{"formula": "Ag4AuSnBiSb", "sg": "I2_12_12_1, #24", "xc": "DFT-r2SCAN", "remark": "doubtful: the cell and its end members may not have kept one structure", "E_mix (ref. Ag4AuSnSb2 and Ag4AuSnBi2, both P-4m2) [meV/atom]": 0.880}